Calculated properties

| compound | space group | functional | result |
|---|---|---|---|
| Au2Cd3Y3 | P-62m | DFT-r2SCAN | mean atomic volume 24.0 Å³/atom |
| Ni3RhSb4Sr2 | P-4m2 | DFT-r2SCAN | spectral width of the indefinite-permittivity range 0.00 eV; ⟨ε2^inter⟩ (800–2500 nm) 30 |
| ScGaAl | P-6m2 | DFT-r2SCAN | Sc 3d orbital occupancy per atom 2.0; centre of gravity of the occupied Sc 3d states with respect to the Fermi energy -1.87 eV; Ga 4s orbital occupancy per atom 1.0; centre of gravity of the occupied Ga 4s states with respect to the Fermi energy -7.41 eV; Ga 4p orbital occupancy per atom 2.4; centre of gravity of the occupied Ga 4p states with respect to the Fermi energy -3.36 eV |
| La6Co13Pb | I4/mcm | DFT-r2SCAN | N(EF) including spin-orbit coupling 0.65 per eV per atom |
| CuF8K3Li2 | P-3m1 | DFT-r2SCAN | mean atomic volume 14.0 Å³/atom |
| Rb3NpO4(OH)2·3H2O | C2/c | DFT-r2SCAN | B0 28 GPa |
| CGaHf2 | R-3m | DFT-r2SCAN | N(EF) including spin-orbit coupling 0.26 per eV per atom |
| Ni2RhZn2 | C2/m | DFT-r2SCAN | colour parameter L* 82; CIELAB red-green coordinate a* 0.00; b* coordinate in CIELAB colour space 2; CIELAB chroma C* 2 |
| CaCeO4Rb2 | P2/m | DFT-r2SCAN | C44 31.1 GPa; C55 28.0 GPa; C66 49.1 GPa; C15 -4.6 GPa; C25 4.2 GPa; C35 -1.6 GPa |
| Rb2ThMo3O12 | C2/c | DFT-r2SCAN | electric field gradient Vzz at Rb 3.15 ×10²¹ V/m²; Rb-site field-gradient asymmetry parameter 0.75; modulus of the rubidium nuclear quadrupole coupling e²Qq/h 10.2 MHz; highest ν_NQR(Rb) 5.54 MHz; electric field gradient Vzz at Th 16.1 ×10²¹ V/m²; Th-site field-gradient asymmetry parameter 0.97 |
| Cu3PdSn4Sr2 | P-4m2 | DFT-r2SCAN | avg. Bader vol. (Sr) 19.5 Å3; avg. Bader vol. (Pd) 23.1 Å3; avg. Bader vol. (Cu) 18.6 Å3; avg. Bader vol. (Sn) 26.6 Å3 |
| GaSb6Zr10 | P-31m | DFT-r2SCAN | ⟨ε2^inter⟩ (800–2500 nm) 38 |
| Zr2Ru3Al | P4/mmm | DFT-r2SCAN | C11 367 GPa; C12 111 GPa; C13 115 GPa; C33 385 GPa; C44 68.0 GPa; C66 86.1 GPa |
| HgTi | P4/mmm | DFT-r2SCAN | ⟨ε2^inter⟩ (800–2500 nm) 20 |
| RbZnNpTe3 | Cmcm | r2SCAN+rVV10 | electric field gradient Vzz at Rb 0.132 ×10²¹ V/m²; Rb-site field-gradient asymmetry parameter 0.22; modulus of the rubidium nuclear quadrupole coupling e²Qq/h 0.425 MHz; highest ν_NQR(Rb) 0.214 MHz; electric field gradient Vzz at Zn -3.18 ×10²¹ V/m²; Zn-site field-gradient asymmetry parameter 0.48 |
| Ag4AuGa | Amm2 | DFT-r2SCAN | Ag 4d orbital occupancy per atom 9.8; centre of gravity of the occupied Ag 4d states with respect to the Fermi energy -4.95 eV; Au 5d orbital occupancy per atom 9.8; centre of gravity of the occupied Au 5d states with respect to the Fermi energy -4.37 eV; Ga 4s orbital occupancy per atom 1.4; centre of gravity of the occupied Ga 4s states with respect to the Fermi energy -6.33 eV |